| Compound | Space group | Functional | Result |
|---|---|---|---|
| LiPbAs | P4/nmm | PET-OMAD-S+D3(BJ) (machine-learned potential) | elastic constant C44 16.01 GPa; Poisson's ratio (Hill average) 0.297; longitudinal speed of sound in a polycrystal 3.193 km/s; transverse speed of sound in a polycrystal 1.716 km/s; elastic Debye temperature 209.1 K |
| chalcopyrite CuBS2 | - | DFT (r2SCAN) | elastic constant C44 87.51 GPa; highest zone-centre vibration of the computed cell 653.9 cm⁻¹; Poisson's ratio (Hill average) 0.263; longitudinal speed of sound in a polycrystal 7.247 km/s; transverse speed of sound in a polycrystal 4.112 km/s; elastic Debye temperature 564.1 K |